PBEsol predicts that GdMgAsO (P4/nmm) (remark: doubtful) has a hole effective mass (harmonic mean over directions) of 0.467 m0.